DFT results

GaLi<sub>2</sub>Pd in F-43m by HSE06 (remark: not checked against measurements) → ballistic conductance per area (across the (001) plane) 0.942 ×10¹⁵ S/m², ballistic conductance per area (across the (110) plane) 0.895 ×10¹⁵ S/m², ballistic conductance per area (across the (111) plane) 0.915 ×10¹⁵ S/m², ballistic conductance per area (mean over all planes) 0.916 ×10¹⁵ S/m²